Within r²SCAN, tetragonal Rb2MnCl5Br in I4mm, #107 is found to have an average electron effective mass of 0.84 m_e.
Within PBEsol, Sc2InAl3N6 in P-3m1 is found to have an average electron effective mass of 0.45 m_e.
rhombohedral Hf3S5Te in R3, #146 was studied in MN12-L, where its average electron effective mass equals 0.60 m_e.
Within LDA, monoclinic Cs3La3Te5S in Cm, #8 (remark: doubtful) is found to have an average electron effective mass of 0.70 m_e.
Within WC, tetragonal Mg4HgSeTe4 in I-4, #82 is found to have an average electron effective mass of 0.15 m_e.
KAl2F7 in Cmmm was studied in r2SCAN+D3(BJ)-ATM, where its average electron effective mass equals 0.53 m_e.
trigonal KCaBiI6 in P312, #149 was studied in PBEsol+D3, where its average electron effective mass equals 1.02 m_e.
Within r²SCAN, rhombohedral Ga2Al2BN5 in R3m, #160 is found to have an average electron effective mass of 0.43 m_e.
monoclinic K2CaPbO4 in P2/m, #10 was studied in mBJ, where its average electron effective mass equals 0.60 m_e.
tetragonal Sr2PdH4 in I4/mmm, #139 was studied in LMBJ, where its average electron effective mass equals 0.49 m_e.
cubic Na6OTe2 in Fm-3m, #225 was studied in PBEsol, where its average electron effective mass equals 0.14 m_e.
Within BEEF-vdW, Pb3ZnSeTe3 in Pm is found to have an average electron effective mass of 0.29 m_e.